DFT results

The (001) surface plane of orthorhombic scandium tantalum carbide (ScTaC) (Pmmn) was studied in learned potential, on a structure that it relaxed and DFT didn't, where its fluorine adsorption energy predicted by a machine-learning interatomic potential on a structure optimised by the potential rather than by DFT equals -3.14 eV.